Calculated properties

## K4OBr2 [I4/mmm], Se substituting for Br, 1 in 10
HSE06 results
calculated widest gap near the Fermi level: 2.132 eV
calculated gap between filled and empty levels: 0.000 eV
net spin moment of the cell: 1 μB
largest spin moment on one atom: 0.237 μB

## Ni2In2Bi [P3m1], (11-20) surface, 6.6 Å film
PBEsol results
mean distance to the nearest neighbour: 2.621 Å
distance between the film's outermost nuclei: 4.905 Å
shortest distance between two atoms: 2.507 Å

## CuBiSeTe [R-3m, rhombohedral], 2D sheet, 2 layers thick
r2SCAN+D3(BJ) results
cleavage energy: 0.31 J/m2

## Y3MoC3 [Cmcm]
optB86b-vdW results
density of states within about 0.4 eV of the Fermi level: 0.427 states/eV per atom

## Ta5W2VC8 [Cm, monoclinic]
r²SCAN results
density of states within about 0.4 eV of the Fermi level: 0.334 states/eV per atom

## titanite-type CaGe2O5 [C2/c, monoclinic], Si_Ge (6-fold site), substituted fraction x = 1/8
PBEsol results
calculated widest gap near the Fermi level: 2.797 eV
calculated gap between filled and empty levels: 2.797 eV

## ErHCl [R-3m, rhombohedral], 2D sheet, 2 layers thick
r2SCAN+D3(BJ) results
remark: doubtful
work function: 4.03 eV

## In3Au6BiSb2 [Cm, monoclinic]
r²SCAN results
energy of formation: -0.10 eV/atom

## 2H-BaNiO3(11-20) [P6_3/mmc, hexagonal], 5.6-Å-thick slab
r²SCAN results
surface energy: 0.97 J/m2

## ScAu3 [Pmmn, orthorhombic]
WC results
volume: 17.7 Å³/atom

## Ba2Cu4GeSb3 [P-4m2], neutral Cu vacancy (site 3 of 3), 30-atom cell
r2SCAN+SOC results
density of states within about 0.4 eV of the Fermi level: 0.367 states/eV per atom

## Ge2SeTe [R3m, rhombohedral]
SCAN results
volume: 24.7 Å³/atom